Calculated properties

Task: estimate the r2SCAN on r2SCAN+rVV10 geometries result for reacted HfCl4 (split into Cl3Hf (on O) and Cl (on Si)) on amorphous SiO₂ with 4.1 Si-CH₃ groups/nm² (at a coverage of 0.69/nm²) (remark: one small patch, and a learned potential made the glass; other products may be lower).
Answer: adsorbate-induced vacuum level shift relative to the adsorbate-free surface 0.60 eV